{"formula": "Lu-doped wurtzite GaN with Lu on 8.33% of cation sites", "case": "(0001) film, εxx = εyy = 0%, single SQS cell (Ga44Lu4N48)", "xc": "r2SCAN+rVV10", "mass density ρ [g/cc]": 6.569, "effective polar phonon frequency normal to the c axis [cm⁻¹]": 544, "effective frequency of polar phonons polarized along c [cm⁻¹]": 510}
{"formula": "Ga-doped m-Hf0.5Zr0.5O2 (P21/c), 6.25 cat% Ga, with 1.56% compensating O vacancies", "case": "epitaxial constraint: polar phase (001), biaxial strain +3%, orientation of lowest energy for this phase, 1 SQS, Hf15Zr15Ga2O63", "xc": "r2SCAN+rVV10", "mass density ρ [g/cc]": 7.681, "effective phonon frequency of the polar modes [cm⁻¹]": 336}
{"formula": "tantalum nitride", "sg": "P-6m2", "case": "Ta lattice sites left vacant at random, 24% of Ta sites, equivalent to 11.8 per 100 total lattice sites", "xc": "PBEsol", "remark": "a cell changed shape, which a film might not allow", "ρ_calc [g/cc]": 12.2, "volumetric strain with respect to the ideal crystal with an equal number of sites (error bar of at least 0.5 percentage points) [%]": -2.8}
{"formula": "polar Pca2₁ phase of Hf0.5Zr0.5O2 with 6.25 cat.% La and compensating vacancies on 1.56% of O sites", "case": "(111) film, εxx = εyy = +2%, single SQS cell (Hf15Zr15La2O63)", "xc": "r2SCAN+rVV10", "mass density ρ [g/cc]": 7.923, "effective phonon frequency of the polar modes [cm⁻¹]": 265}